First-principles data

| compound | space group | system | method | remark | O vacancy migration barrier along the lowest-energy path (HSE06) [eV] |
|---|---|---|---|---|---|
| Tl2BaO2 | R-3m | - | a search for hops corrected in HSE06 (with a learned potential, which alone relaxed some or all structures) | - | 0.50 |
| γ-LiFeO2 | I41/amd | ion: O, by: vacancy, directions: 1 | a search for hops corrected in HSE06 (with a learned potential, which alone relaxed some or all structures) | here with no correction for the supercell's size | 0.61 |
| scheelite-type zirconium germanate | - | ion: O, by: vacancy, directions: 1 | a search for hops corrected in HSE06 (with a learned potential, which alone relaxed some or all structures) | - | 1.34 |
| orthorhombic lanthanum gallate | #62 | ion: O, by: vacancy, directions: 1 | a search for hops corrected in HSE06 (with a learned potential, which alone relaxed some or all structures) | - | 0.36 |
| O8 Sn1 Ti3 | #51 | ion: O, by: vacancy, directions: 1 | a search for hops corrected in HSE06 (with a learned potential, which alone relaxed some or all structures) | here with no correction for the supercell's size | 0.05 |
| Ba2WO5 | Pnma | ion: O, by: vacancy, directions: 1 | a search for hops corrected in HSE06 (with a learned potential, which alone relaxed some or all structures) | here with no correction for the supercell's size | 0.28 |
| Mg3TeO6 (magnesium orthotellurate) | #206 | ion: O, by: vacancy, directions: 1 | a search for hops corrected in HSE06 (with a learned potential, which alone relaxed some or all structures) | here with no correction for the supercell's size | 1.72 |
| Mn2SnO6 | P-31m | ion: O, by: vacancy, directions: 1 | a search for hops corrected in HSE06 (with a learned potential, which alone relaxed some or all structures) | here with no correction for the supercell's size | 1.95 |